| crystal | system | method | remark | Ea for permeation (highest transition state on the easiest route through the glass vs. the free gas) [eV] | bottleneck energy of the easiest diffusion path through the glass, relative to the most stable site [eV] |
|---|---|---|---|---|---|
| amorphous phase of La2Si2O7 | one Kr atom, at one cell's bottleneck, in a ring of 5 La, 1 Si and 6 O atoms, centred 1.79 Å from the nearest atom of the undisturbed glass, closest contact Kr to O 2.61 Å | rev-vdW-DF2 on r2SCAN+rVV10 geometries | not checked against measurements; a learned potential made the glass; bonds of the glass change; the energy may include a settling of the glass; a lower path may be missing | 3.69 | 3.21 |